Computed values

Calculations on ZnBiRbTe3 (Cmcm, No. 63) with r²SCAN with the gap of HSE06, with independent particles yield a film's extinction coefficient k at 532 nm of 1.21 and a film's refractive index n at 532 nm of 3.69.
With r²SCAN with the gap of HSE06, with independent particles, we obtain for LN-type SnZnO3 a film's extinction coefficient k at 532 nm of 0.00 and a film's refractive index n at 532 nm of 2.03.
Calculations on BaBi2Ta2O9 (I4/mmm) with r²SCAN with the gap of HSE06, with independent particles yield a film's extinction coefficient k at 532 nm of 0.00 and a film's refractive index n at 532 nm of 2.35.
Calculations on γ-TeO2 (P2_12_12_1, No. 19) with r²SCAN with the gap of HSE06, with independent particles yield a film's extinction coefficient k at 532 nm of 0.00 and a film's refractive index n at 532 nm of 2.14.
With r²SCAN with the gap of HSE06, with independent particles, we obtain for Cs2In2Te6O16 (P-1, No. 2) a film's extinction coefficient k at 532 nm of 0.00 and a film's refractive index n at 532 nm of 1.96.
With r²SCAN with the gap of HSE06, with independent particles, we obtain for ScGa3N4 (Cm) a film's extinction coefficient k at 532 nm of 0.00 and a film's refractive index n at 532 nm of 2.41.
Calculations on Ga2Mg2Se2S3 (P1, No. 1) with r²SCAN with the gap of HSE06, with independent particles yield a film's extinction coefficient k at 532 nm of 0.00 and a film's refractive index n at 532 nm of 2.40.
With r²SCAN with the gap of HSE06, with independent particles, we obtain for spinel MgSc2Se4 (Fd-3m) a film's extinction coefficient k at 532 nm of 0.03 and a film's refractive index n at 532 nm of 2.91.
Calculations on ZrPbO4 (I4_1/a, No. 88) with r²SCAN with the gap of HSE06, with independent particles yield a film's extinction coefficient k at 532 nm of 0.00 and a film's refractive index n at 532 nm of 2.48.
Calculations on NbNaN2 (R-3m, No. 166) with r²SCAN with the gap of HSE06, with independent particles yield a film's extinction coefficient k at 532 nm of 0.60 and a film's refractive index n at 532 nm of 3.73.
Calculations on CuLaBaTe3 (Pnma, No. 62) with r²SCAN with the gap of HSE06, with independent particles yield a film's extinction coefficient k at 532 nm of 0.15 and a film's refractive index n at 532 nm of 3.22.
With r²SCAN with the gap of HSE06, with independent particles, we obtain for Rb2TeO3 (C2/m, No. 12) a film's extinction coefficient k at 532 nm of 0.00 and a film's refractive index n at 532 nm of 1.71.
Calculations on orthorhombic Nb2Bi2PbO9 with r²SCAN with the gap of HSE06, with independent particles yield a film's extinction coefficient k at 532 nm of 0.00 and a film's refractive index n at 532 nm of 2.45.
Calculations on AlGaSb2 (P-4m2, No. 115) with r²SCAN with the gap of HSE06, with independent particles yield a film's extinction coefficient k at 532 nm of 0.64 and a film's refractive index n at 532 nm of 4.68.
Calculations on BaSb2O6 (P-31m) with r²SCAN with the gap of HSE06, with independent particles yield a film's extinction coefficient k at 532 nm of 0.00 and a film's refractive index n at 532 nm of 1.82.
Calculations on Sc4In2O9 (P-3c1) with r²SCAN with the gap of HSE06, with independent particles yield a film's extinction coefficient k at 532 nm of 0.00 and a film's refractive index n at 532 nm of 2.05.